Calculated properties

Within DFT (r2SCAN), the Fe1 Mn1 Si1(112) surface [Pnma] is found to have a work function of 4.50 eV.

Within DFT (r2SCAN), the Al2 C3 O1 Ti2(0001) surface [P-3m1] is found to have a work function of 5.12 eV.

Within DFT (r2SCAN), the B1 O1 Ti3(130) surface [Cmcm] is found to have a work function of 3.79 eV.

Within DFT (r2SCAN), the B1 Fe6 Si1(11-1) surface [P2₁/m] is found to have a work function of 4.12 eV.

the CsCl-type ruthenium monosilicide(210) surface was studied in DFT (r2SCAN), where its work function equals 4.72 eV.

Within DFT (r2SCAN), the As4 Ni4 Pr3(015) surface [Immm] (nonmagnetic calculation) is found to have a work function of 4.02 eV.

the Al1 Cr2 Ga1 V2(11-20) surface [P3m1] was studied in DFT (r2SCAN), where its work function equals 4.64 eV.

the Ni1 Si1 V1(112) surface [Pnma] was studied in DFT (r2SCAN), where its work function equals 4.73 eV.

Within DFT (r2SCAN), the As1 Ga1 Se1(010) surface [Pm] is found to have a work function of 5.27 eV.

The (0001) surface of La2SI2 [R-3m] was studied in r²SCAN+rVV10, where its work function equals 3.96 eV.

Experimentally, MoN (phase not stated) has a work function of 5.33 eV (capacitor top electrode material). The (310) surface of MoN [Pm-3m] was studied in DFT (r2SCAN), where its work function equals 4.04 eV.

Within DFT (r2SCAN), the iron monohydride(111) surface [Fm-3m] is found to have a work function of 4.92 eV.

Within DFT (r2SCAN), the Co1 Cr1 La1 Si2(102) surface [P4/nmm] is found to have a work function of 3.94 eV.

the Ni4 Pd1(100) surface [I4/m] was studied in r²SCAN+rVV10, where its work function equals 4.70 eV.

Within DFT (r2SCAN), the (10-10) surface of WReC2 [P63/mmc] is found to have a work function of 4.87 eV.

Within DFT (PBEsol), the (100) surface of LaCoC [P42/mmc] (no spin) is found to have a work function of 1.92 eV.

the Co1 Mn3 Sc2(001) surface [Cmcm] was studied in DFT (r2SCAN), where its work function equals 3.00 eV.

the MAB phase manganese aluminum boride(101) surface was studied in DFT (r2SCAN), where its work function equals 4.75 eV.

the Mn1 Ru1 Si1(10-11) surface [P-62m] was studied in DFT (r2SCAN), where its work function equals 4.15 eV.

Within DFT (r2SCAN), the Cu3 Ir6 P1 Rh2 S16(100) surface [I-42m] is found to have a work function of 5.20 eV.

the Be1 Si1 Sr1(10-12) surface [P6₃/mmc] was studied in DFT (r2SCAN), where its work function equals 3.20 eV.

the C1 Cr1 Mn1 Ti1(001) surface [P4/nmm] was studied in DFT (r2SCAN), where its work function equals 4.21 eV.

the Cd1 In2 Pt1(111) surface [Cmcm] was studied in DFT (r2SCAN), where its work function equals 4.00 eV.

the O12 Ti6 V1(2-10) surface [P1] was studied in DFT (r2SCAN), where its work function equals 4.02 eV.